Computed values

crystal & symmetry & theory & bulk modulus [GPa] \\
\hline
trigonal AcScWO$_6$ & P312 & PBEsol & 130 \\
cubic BeZn$_3$S$_4$ & P$\bar{4}$3m & PET-OMat-S (machine-learned potential) & 74 \\
orthorhombic TaZrTi$_2$N$_4$ & Pmm2 & PBEsol & 297 \\
Cs2ThAu2Se4 & C2/m & PET-MAD-S 1.6 (machine-learned potential) & 21 \\
monoclinic Sn$_3$Ge$_3$SeS$_3$Te$_2$ & Cm & PET-OMAD-S (machine-learned potential) & 38 \\
Hf2NbC2 & R-3m & PET-OMAD-S (machine-learned potential) & 181 \\
monoclinic InGa$_2$NAs$_2$ & Cm & PET-OMat-S (machine-learned potential) & 71 \\
orthorhombic Ba$_2$Y$_2$O$_5$ & Ima2 & PBEsol & 90 \\
BaBSe3 & P1 & r2SCAN & 24 \\
hexagonal WVS2Se2 & P-6m2 & HSE06+D3(BJ) & 68 \\
monoclinic InGa$_2$BAs$_2$P$_2$ & Cm & PBEsol & 81 \\
hexagonal SrNiP & P$\bar{6}$m2 & PBEsol & 87 \\